First-principles data

r2SCAN+rVV10 predicts that a single Mo adatom on diamond(111), with one H on each top C atom (remark: the adatom is metastable, as it's lower once it enters or rearranges the surface; it has partly or wholly broken a bond of the surface) has a distance to the nearest H atom (at its lowest site) of 1.73 Å, a height above the clean surface's outermost atom (at its lowest site) of 1.04 Å, a Bader charge (at its lowest site) of 0.78 e and a magnitude of its Hirshfeld spin moment (at its lowest site) of 3.70 μB.

r2SCAN+rVV10 predicts that a single Co adatom on Si(100)-(2×1), with one H on each dimer atom has a distance to the nearest H atom (at the easiest hop's saddle) of 1.69 Å, a height above the clean surface's outermost atom (at the easiest hop's saddle) of -1.42 Å and a magnitude of its Hirshfeld spin moment (at the easiest hop's saddle) of 1.10 μB.

r2SCAN+rVV10 predicts that an isolated Cu adatom on H-covered Ru(0001) (1 ML H, fcc sites) has a distance to the nearest H atom (at the easiest hop's saddle) of 1.63 Å, a height above the clean surface's outermost atom (at the easiest hop's saddle) of 1.00 Å, a Bader charge (at the easiest hop's saddle) of 0.32 e and a magnitude of its Hirshfeld spin moment (at the easiest hop's saddle) of 0.00 μB.